{"formula": "Zn3NiTiSiO8", "sg": "R3m", "xc": "DFT (PBEsol)", "formation energy per atom [eV atom⁻¹]": -1.9}
{"formula": "SnSi5C6", "sg": "P3m1", "case": "neutral Si vacancy (site 2 of 5), 36-atom cell, from the pure elements", "xc": "DFT (PBE)", "formation energy [eV]": 7.1}
{"formula": "Zn3SSeTe", "sg": "P3m1", "case": "(11-20) surface, 4.0 Å film", "xc": "PBE+D3(BJ)", "calculated E_gap [eV]": 2.8}
{"formula": "SiO2", "sg": "I4/mcm", "case": "neutral interstitial Si, 24-atom cell, Si-rich", "xc": "rev-vdW-DF2", "formation energy [eV]": 3.8}
{"formula": "Al6As4PSb", "sg": "Cm", "xc": "DFT (PBE)", "lattice parameter a [Å]": 21.20, "unit cell dimension b [Å]": 4.084, "c-axis length [Å]": 7.084}
{"formula": "NbSnSe4", "sg": "P-3m1", "case": "neutral Sn vacancy, 24-atom cell, from the pure elements", "xc": "r²SCAN+D3(BJ)", "formation energy [eV]": 4.3}
{"formula": "CuPt-ordered Ga2PAs (11-20) surface", "case": "4.0 Å film", "xc": "HSE06@PBE", "IP [eV]": 5.8}
{"formula": "anatase TiO2", "sg": "I41/amd", "case": "Nb substituting for Ti, 1 in 10", "xc": "DFT (PBEsol)", "lattice parameter a [Å]": 3.801, "c-axis length [Å]": 9.544, "mean dopant–neighbour distance over the 6 closest atoms [Å]": 1.973, "per-atom volume change ΔV/V0 [%]": 1.260}
{"formula": "AuAg", "sg": "Pmmn", "xc": "rSCAN", "average DOS within approximately ±0.2 eV of the Fermi level [states/eV per atom]": 0.275}
{"formula": "KNaGe7 (11-20) surface", "sg": "P3m1", "case": "6.3 Å film", "xc": "DFT-LDA", "remark": "doubtful: it includes the strain energy of another functional's geometry", "surface formation energy [J m⁻²]": 0.5}
{"formula": "Ti3Al (0001) surface", "sg": "P63/mmc", "case": "11.5 Å film", "xc": "DFT-LDA", "work function φ [eV]": 4.4}
{"formula": "NiFe (100) surface", "sg": "C2/m", "case": "4.1 Å film", "xc": "DFT (PBEsol)", "mean nearest-neighbour (NN) spacing [Å]": 2.388, "slab thickness between the outermost nuclei [Å]": 2.123, "shortest interatomic distance [Å]": 2.388}
{"formula": "NiIr", "sg": "P4/mmm", "xc": "DFT (PBE)", "average DOS within approximately ±0.2 eV of the Fermi level [states/eV per atom]": 1.282, "mean carrier speed at the Fermi energy [10⁵ m/s]": 3.777}
{"formula": "Re2CrMoO12", "sg": "I4/mmm", "xc": "r2SCAN meta-GGA", "average DOS within approximately ±0.4 eV of the Fermi level [states/eV per atom]": 0.232}
{"formula": "Co4GeSi3", "sg": "R3", "case": "neutral Co vacancy (next to 6 Co, 1 Ge and 6 Si), 32-atom cell, from the pure elements", "xc": "DFT (PBEsol)", "remark": "doubtful: it includes the strain energy of another functional's geometry", "formation energy [eV]": 1.6}
{"formula": "NiCu", "case": "(001) slab, about 8 Å thick ({311} on the underlying cubic axes)", "xc": "DFT (PBE)", "work function φ [eV]": 4.6}
{"formula": "HfNbAlC", "sg": "P-3m1", "xc": "DFT (PBE)", "lattice parameter a [Å]": 3.200, "c-axis length [Å]": 14.15, "ρ_calc [g cm⁻³]": 8.215, "mean nearest-neighbour (NN) spacing [Å]": 2.393, "shortest interatomic distance [Å]": 2.203}
{"formula": "Bi2Sb4Se6Te3", "sg": "C2/m", "case": "ultrathin sheet, 1 layer", "xc": "PBE0@PBE", "conduction band minimum below the vacuum level [eV]": 4.2}
{"formula": "Na3ICl2", "sg": "C2/c", "xc": "SevenNet-0 (machine-learned potential)", "atomic volume [Å3/atom]": 27}
{"formula": "normal spinel Al2MgO4", "measured": "formation enthalpy -552.8 kcal/mol (spinel, 298 K)", "xc": "PBE+D3", "formation energy per atom [eV atom⁻¹]": -3.1}
{"formula": "Au3Y3SeS5", "sg": "R3", "xc": "DFT (PBE)", "remark": "doubtful: the cell and its end members may not have kept one structure", "excess enthalpy over a mechanical mixture of P3m1 AuYS2 and P3m1 AuYSe2 [meV/atom]": -15.14}
{"formula": "Ni3Fe (100) surface", "sg": "I4/mmm", "case": "7.0 Å film", "xc": "DFT (PBEsol)", "mean nearest-neighbour (NN) spacing [Å]": 2.411, "slab thickness between the outermost nuclei [Å]": 5.157, "shortest interatomic distance [Å]": 2.403}
{"formula": "GeCSi6 (010) surface", "sg": "Cm", "case": "7.4 Å film", "xc": "DFT (PBE)", "surface formation energy [J m⁻²]": 1.2}
{"formula": "TiTaO4", "sg": "P21/c", "xc": "r2SCAN meta-GGA", "remark": "doubtful: it includes the strain energy of another functional's geometry", "formation energy per atom [eV atom⁻¹]": -3.1}
{"formula": "GeSc2Se2Te2 (100) surface", "sg": "Imm2", "case": "8.4 Å film", "xc": "DFT (PBE)", "conduction band minimum below the vacuum level [eV]": 4.1}
{"formula": "TiNbO4", "sg": "Imm2", "case": "N-on-O substitution (next to 2 Nb and 1 Ti), 25% N", "xc": "r2SCAN meta-GGA", "lattice parameter a [Å]": 3.884, "unit cell dimension b [Å]": 6.269, "c-axis length [Å]": 8.813, "mean dopant–neighbour distance over the 3 closest atoms [Å]": 1.970, "per-atom volume change ΔV/V0 [%]": -1.491}
{"formula": "Sn2GeSiO8", "sg": "C2", "xc": "DFT (PBEsol)", "lattice parameter a [Å]": 7.038, "unit cell dimension b [Å]": 7.026, "c-axis length [Å]": 7.669}
{"formula": "Ir3Pt", "sg": "P63/mmc", "case": "(0001) surface, 6.7 Å film", "xc": "r2SCAN meta-GGA", "remark": "doubtful: it includes the strain energy of another functional's geometry", "surface formation energy [J m⁻²]": 2.0}
{"formula": "Co3NiSi8", "sg": "Pm-3m", "case": "Ge-on-Si substitution, 1 in 16", "xc": "revPBE", "remark": "doubtful: it includes the strain energy of another functional's geometry", "substitutional energy [eV]": 0.8}
{"formula": "W2CrMoO12", "sg": "Cm", "case": "ultrathin sheet, 1 layer", "xc": "vdW-DF-C09", "remark": "doubtful", "conduction band minimum below the vacuum level [eV]": 6.7}
{"formula": "TiNbRu2", "sg": "P4/mmm", "xc": "DFT (PBEsol)", "atomic volume [Å3/atom]": 15}
{"formula": "2H-MoSSe", "case": "neutral Mo antisite on the S site, 24-atom cell", "xc": "DFT-LDA", "net μ_spin per cell [μ_B]": 2, "maximum local spin moment [μ_B]": 1.885}